r2SCAN+DMFT at 600 K with a fixed double counting predicts that MnLuC₂ (P6₃/mmc) (double counting: fixed, bands: r2scan, kelvin: 600) has a percentage of magnetic-ion-derived states at the poorer edge of the DMFT gap Eg, reported as 0 if Eg is zero or set by a wide band of 0.00 %.
HSE06 predicts that NiBi₂O₆ (P4₂/mnm) has a formation enthalpy of -0.88 eV/atom.
r2SCAN gives the (101) facet of Li₂OHCl (Pnma) a surface energy σ of 0.28 J m-2.
r2SCAN+rVV10 predicts that ZnSc2S4 (Fd-3m) has a magnetic moment of 0.00 μB per atom.
r2SCAN gives Mg₄Na (P2₁/m) a magnetic moment of 0.00 μB per atom.
r2SCAN+rVV10 predicts that MoCuTe₂S₆ (P2₁/m) has a mass per unit volume of 4.87 g/cc, a formation energy ΔEcp relative to the most competing phases of 241 meV/atom, a cohesive energy per atom of 3.48 eV/atom and a DOS at the Fermi level of 0.40 per eV per atom.
r2SCAN+rVV10 gives In₂CoTe₄ (P3m1) a formation enthalpy of -0.24 eV/atom.
r2SCAN+rVV10 gives Bi4As2S3 (C2/m) a V/N of 27.2 Å^3/atom.